DFT results

hexagonal Y3Mg4 (P63/m, no. 176) by DFT-r2SCAN → magnetic moment at the Y site 0.05 Bohr magnetons
hexagonal Hf6PtSb2 (P-62m, no. 189) by DFT-r2SCAN → minimum hafnium–platinum bond distance d_min 2.67 Å, minimum hafnium–antimony bond distance d_min 2.96 Å
pachnolite (NaCaAlF6·H2O) by r2SCAN shifted to the HSE06 gap → direct absorption onset at α = 1 μm⁻¹ 9.17 eV, calculated absorption onset energy minus bandgap 0.09 eV, direct absorption onset at α = 10 μm⁻¹ 10.19 eV, absorption coefficient at 589 nm from direct transitions 0.00 per μm, limiting efficiency of a 0.5-micrometre-thick solar cell based on the direct absorption spectrum 0.0 %
rhombohedral La7TcBr12 (R-3, no. 148) by r2SCAN+rVV10 → net magnetic moment μ 0.00 μ_B/atom